r²SCAN+rVV10 run on NaBa2O (Cmme) finished: density = 2.93 g/cm³, energy above competing phases = -7 meV/atom, cohesive energy = 3.54 eV/atom, states at Fermi level = 0.49 per eV per atom
r²SCAN run on NdPd2O4 (I41/a) finished: density = 7.96 g/cm³, energy above competing phases = -32 meV/atom, states at Fermi level = 0.60 per eV per atom
r²SCAN run on WAl (P4/nmm) finished: density = 11.44 g/cm³, energy above competing phases = 28 meV/atom, cohesive energy = 5.91 eV/atom, states at Fermi level = 0.40 per eV per atom
r²SCAN run on orthorhombic Nd₄Au₂O₉ (Pbcn), NSP calculation finished: density = 8.38 g/cm³
vdW-DF-cx run on rhombohedral Ca₂N (R3̄m) finished: density = 2.24 g/cm³, energy above competing phases = -77 meV/atom, states at Fermi level = 0.30 per eV per atom
r²SCAN run on orthorhombic CsNdZnTe₃ (Cmcm) finished: density = 5.20 g/cm³, energy above competing phases = -9 meV/atom; vs observed: density = 5.45 g/cm³ (orthorhombic, 153 K, calculated from X-ray cell)
LDA run on trigonal SiTe₂ (P3̄m1) finished: density = 6.03 g/cm³, energy above competing phases = 40 meV/atom, states at Fermi level = 0.54 per eV per atom; vs observed: SiTe2 (CdI2 type, P-3m1): density = 4.39 g/cm³ (pycnometry)
r²SCAN+rVV10 run on Mg2ZnS3 (Cmc21) finished: density = 2.71 g/cm³, energy above competing phases = 44 meV/atom, cohesive energy = 3.84 eV/atom
r²SCAN run on rhombohedral Bi₃Se₄ (R3̄m) finished: density = 7.41 g/cm³, energy above competing phases = 79 meV/atom, cohesive energy = 2.75 eV/atom, states at Fermi level = 0.37 per eV per atom
r²SCAN run on cubic FeIr₇ (Fm3̄m) finished: density = 20.73 g/cm³, energy above competing phases = -18 meV/atom, cohesive energy = 6.89 eV/atom, states at Fermi level = 0.73 per eV per atom
vdW-DF3-opt2 run on tetragonal SrIrBe (P4/nmm) finished: density = 6.65 g/cm³, energy above competing phases = 6 meV/atom, states at Fermi level = 0.47 per eV per atom
r²SCAN+U run on monoclinic ScV₂O₆ (P2₁/c) finished: density = 4.35 g/cm³, energy above competing phases = 31 meV/atom
r²SCAN run on Cu7Ag (Pmmm) finished: density = 9.39 g/cm³, energy above competing phases = 50 meV/atom, cohesive energy = 3.72 eV/atom, states at Fermi level = 0.27 per eV per atom
r²SCAN run on Ag8Au3 (C2/m) finished: density = 12.66 g/cm³, energy above competing phases = 1 meV/atom, cohesive energy = 3.08 eV/atom, states at Fermi level = 0.26 per eV per atom
r²SCAN run on RbNaCd3O4 (Cm) finished: density = 5.52 g/cm³, energy above competing phases = 7 meV/atom, cohesive energy = 3.10 eV/atom
r²SCAN+rVV10 run on Ga5As3S3 (Pmm2) finished: density = 4.50 g/cm³, energy above competing phases = 23 meV/atom, cohesive energy = 3.64 eV/atom